First-principles data

orthorhombic ZnBeSe2 [Pmn2_1]
functional: r²SCAN
elastic stiffness C11: 128 GPa
elastic stiffness C12: 27.3 GPa
elastic stiffness C13: 51.5 GPa
elastic stiffness C22: 140 GPa
elastic stiffness C23: 54.9 GPa
elastic stiffness C33: 109 GPa

CuHg2AlS4 [I-4]
functional: r²SCAN
elastic stiffness C11: 92.7 GPa
elastic stiffness C12: 62.9 GPa
elastic stiffness C13: 61.4 GPa
elastic stiffness C33: 86.1 GPa
elastic stiffness C44: 33.1 GPa
elastic stiffness C66: 33.5 GPa

orthorhombic Mg2CdSeS2 [Cmc2_1]
functional: r²SCAN+rVV10 and r²SCAN
elastic stiffness C11: 84.1 GPa
elastic stiffness C12: 49.3 GPa
elastic stiffness C13: 42.5 GPa
elastic stiffness C22: 83.0 GPa
elastic stiffness C23: 42.2 GPa
elastic stiffness C33: 88.4 GPa

tetragonal BaPdTe [I4_1md]
functional: r²SCAN+rVV10 and r²SCAN
elastic stiffness C11: 93.5 GPa
elastic stiffness C12: 33.3 GPa
elastic stiffness C13: 43.4 GPa
elastic stiffness C33: 113 GPa
elastic stiffness C44: 21.7 GPa
elastic stiffness C66: 25.2 GPa

GeV3O9 [Cc]
functional: r²SCAN+U and HSE06
elastic stiffness C44: 19.8 GPa
elastic stiffness C55: 46.8 GPa
elastic stiffness C66: 44.7 GPa
elastic stiffness C15: -12.4 GPa
elastic stiffness C25: 3.5 GPa
elastic stiffness C35: 11.5 GPa

Cd2Ge2As3P [C2]
functional: r²SCAN+rVV10 and r²SCAN
elastic stiffness C11: 108 GPa
elastic stiffness C12: 53.1 GPa
elastic stiffness C13: 36.9 GPa
elastic stiffness C22: 101 GPa
elastic stiffness C23: 52.2 GPa
elastic stiffness C33: 113 GPa

cubic In3GaP4 [P-43m]
functional: r²SCAN
elastic stiffness C11: 107 GPa
elastic stiffness C12: 55.4 GPa
elastic stiffness C44: 50.5 GPa

trigonal Ba3Si6O9N4 [P3]
functional: r²SCAN
elastic stiffness C11: 209 GPa
elastic stiffness C12: 62.0 GPa
elastic stiffness C13: 51.0 GPa
elastic stiffness C33: 124 GPa
elastic stiffness C44: 51.4 GPa
elastic stiffness C14: 8.3 GPa

La3CuO6 [Cmc21]
functional: r²SCAN and HSE06
elastic stiffness C11: 180 GPa
elastic stiffness C12: 72.2 GPa
elastic stiffness C13: 83.8 GPa
elastic stiffness C22: 175 GPa
elastic stiffness C23: 84.0 GPa
elastic stiffness C33: 222 GPa

ZrSnTe4 [Cmc21]
functional: r²SCAN+rVV10 and r²SCAN
elastic stiffness C11: 81.4 GPa
elastic stiffness C12: 13.9 GPa
elastic stiffness C13: 13.2 GPa
elastic stiffness C22: 27.8 GPa
elastic stiffness C23: 13.8 GPa
elastic stiffness C33: 61.8 GPa

rhombohedral YInSe2 [R3m]
functional: r²SCAN+rVV10 and r²SCAN
elastic stiffness C11: 70.0 GPa
elastic stiffness C12: 25.0 GPa
elastic stiffness C13: 25.7 GPa
elastic stiffness C33: 80.1 GPa
elastic stiffness C44: 17.6 GPa
elastic stiffness C14: -2.1 GPa

orthorhombic Sr2Al2O5 [Ima2]
functional: r²SCAN
elastic stiffness C11: 168 GPa
elastic stiffness C12: 120 GPa
elastic stiffness C13: 114 GPa
elastic stiffness C22: 249 GPa
elastic stiffness C23: 53.3 GPa
elastic stiffness C33: 278 GPa

orthorhombic Cu2MnGeS4 [Pmn2_1]
functional: r²SCAN and PBEsol+U
elastic stiffness C11: 121 GPa
elastic stiffness C12: 58.7 GPa
elastic stiffness C13: 50.5 GPa
elastic stiffness C22: 114 GPa
elastic stiffness C23: 50.2 GPa
elastic stiffness C33: 144 GPa

monoclinic Ag3GeF7 [Cm]
functional: r²SCAN
elastic stiffness C11: 46.1 GPa
elastic stiffness C12: 38.7 GPa
elastic stiffness C13: 42.1 GPa
elastic stiffness C22: 67.9 GPa
elastic stiffness C23: 53.1 GPa
elastic stiffness C33: 69.3 GPa

orthorhombic potassium hypochromate [Fmm2]
functional: r²SCAN+U and HSE06
elastic stiffness C11: 55.2 GPa
elastic stiffness C12: 34.5 GPa
elastic stiffness C13: 19.2 GPa
elastic stiffness C22: 84.6 GPa
elastic stiffness C23: 18.9 GPa
elastic stiffness C33: 49.3 GPa

tetragonal La2GeMoO8 [I-4]
functional: r²SCAN
elastic stiffness C11: 197 GPa
elastic stiffness C12: 125 GPa
elastic stiffness C13: 91.4 GPa
elastic stiffness C33: 186 GPa
elastic stiffness C44: 35.2 GPa
elastic stiffness C66: 47.6 GPa

rhombohedral Mg3MoO6 [R3]
functional: r²SCAN
elastic stiffness C11: 280 GPa
elastic stiffness C12: 111 GPa
elastic stiffness C13: 80.3 GPa
elastic stiffness C33: 259 GPa
elastic stiffness C44: 70.9 GPa
elastic stiffness C14: 16.3 GPa

tetragonal Y5AgS8 [I-4]
functional: r²SCAN
elastic stiffness C11: 119 GPa
elastic stiffness C12: 23.2 GPa
elastic stiffness C13: 45.7 GPa
elastic stiffness C33: 153 GPa
elastic stiffness C44: 32.9 GPa
elastic stiffness C66: 11.0 GPa

monoclinic Zn3Te2Se [Cc]
functional: r²SCAN+rVV10 and r²SCAN
elastic stiffness C44: 23.2 GPa
elastic stiffness C55: 23.1 GPa
elastic stiffness C66: 29.8 GPa
elastic stiffness C15: 9.2 GPa
elastic stiffness C25: -9.2 GPa
elastic stiffness C35: -0.1 GPa

monoclinic ZnFeSnF6 [C2]
functional: r²SCAN+U and HSE06
elastic stiffness C11: 95.7 GPa
elastic stiffness C12: 53.4 GPa
elastic stiffness C13: 49.3 GPa
elastic stiffness C22: 86.0 GPa
elastic stiffness C23: 46.5 GPa
elastic stiffness C33: 63.3 GPa

orthorhombic Mg2(PO4)Cl [Pna2_1]
functional: r²SCAN
elastic stiffness C11: 143 GPa
elastic stiffness C12: 57.2 GPa
elastic stiffness C13: 45.8 GPa
elastic stiffness C22: 122 GPa
elastic stiffness C23: 54.3 GPa
elastic stiffness C33: 161 GPa

GaIrS [Pmn21]
functional: r²SCAN
elastic stiffness C44: 119 GPa
elastic stiffness C55: 59.8 GPa
elastic stiffness C66: 95.8 GPa

hexagonal tungsten diselenide [P-6m2]
functional: r²SCAN+rVV10 and r²SCAN
elastic stiffness C11: 201 GPa
elastic stiffness C12: 44.0 GPa
elastic stiffness C13: 13.5 GPa
elastic stiffness C33: 40.7 GPa
elastic stiffness C44: 9.6 GPa

cubic Ga4SbAs3 [P-43m]
functional: r²SCAN+rVV10 and r²SCAN
elastic stiffness C11: 110 GPa
elastic stiffness C12: 48.7 GPa
elastic stiffness C44: 55.0 GPa